First-principles data

Cl1 O6 Rh1 Sr1 in P312 by DFT (r2SCAN) (remark: doubtful) => average electron effective mass 2.46 m0
K1 S2 Y1 in R-3m, on the lattice of KLaS2 by TASK => average electron effective mass 0.76 m0
Cd2 Cs2 K1 Mg2 Rb1 Sb4 in Fmm2, -1.2% uniaxial strain along [100] by hybrid DFT (HSE06) => average electron effective mass 0.17 m0
Kr in P63/mmc, -1% uniaxial strain along [1-100] by DFT (r2SCAN) => average electron effective mass 0.52 m0 [expt.: unstrained Kr (solid, Fm-3m): electron mass 0.5 m_e (from Wannier series of methyl iodide impurity, impurity absorption spectra)]
Li3 Nb1 S3 Se1 in R3m by DFT (PBEsol) => average electron effective mass 1.76 m0
O6 Pb1 Sn1 Ti2 in Amm2, -1.5% uniaxial strain along [100] by DFT (PBEsol) (remark: doubtful) => average electron effective mass 1.12 m0
Br3 K1 Yb1 in Pm-3m, +1.5% biaxial strain in the (111) plane, other dimensions held by r²SCAN+SOC => average electron effective mass 0.38 m0
Ag1 Mg1 O2 P1 S2 in C2 by WC => average electron effective mass 0.37 m0